Computed values

| Crystal | System | Theory | Remark | d$_{min}$(Zn–C) [Å] | Length of the longest zinc–carbon bond [Å] | Distance from adsorbate Zn to the bonded surface O atom [Å] | Height above the topmost non-hydrogen atom of the adsorbate-free surface [Å] |
|---|---|---|---|---|---|---|---|
| a-InGaZnO$_4$ with OH coverage of 6.9 nm⁻² | Zn atom (bonded to 2 C, and to O of the surface) of intact adsorbed ZnEt2, surface coverage 0.43 nm⁻² | r2SCAN+rVV10 | one small patch, and a learned potential made the glass; the surface is metastable, as it has a lower form | 1.96 | 1.97 | 2.13 | 0.6 |